DFT results

MnNaSb in P4/nmm, antimony-121 Mössbauer spectra / r²SCAN / Sb isomer shift δ (vs. InSb) 1.29 mm/s / antimony nuclear quadrupole coupling e²Qq 0.97 mm/s / antimony electric field gradient (Vzz) -2.21 ×10²¹ V/m² / Sb-site field-gradient asymmetry parameter 0.00
Rh2Sb in Fm-3m, antimony-121 Mössbauer spectra / r²SCAN / Sb isomer shift δ (vs. InSb) 2.89 mm/s / antimony nuclear quadrupole coupling e²Qq 0.00 mm/s